DFT results

Within HSE06, tetragonal SrMgO$_{2}$ (P4/nmm) (on the lattice of BaMgO2) is found to have a mean distance to the nearest neighbour of 2.170 Å and a mean distance from the Sr site to its 14 nearest neighbours of 3.103 Å.

orthorhombic ScLuTe$_{3}$ (Cmc2$_{1}$) was studied in SOGGA11, where its calculated smallest direct gap equals 0.757 eV.

Within optPBE-vdW, orthorhombic Hg$_{2}$Cd$_{2}$SeTe$_{3}$ (Fmm2) is found to have a volume of 35 Å³/atom.

Within vdW-DF2, hexagonal ZrSiC$_{2}$ (P6$_{3}$mc) is found to have an energy of formation of -0.1 eV/atom.